{"compound": "lithium metathioborate (LiBS2)", "space_group": "No. 122", "method": "r2SCAN+rVV10", "vertical energy gap from the conduction band edge to the next band up [eV]": 2.65, "minimum splitting between the top two valence bands near the VBM [eV]": 0.68, "smallest principal effective mass of holes [m0]": 0.42, "largest principal effective mass of holes [m0]": 0.63, "splitting between the spin-up and spin-down valence band maxima [eV]": 0.00, "splitting between the top two valence bands at the VBM [eV]": 0.74}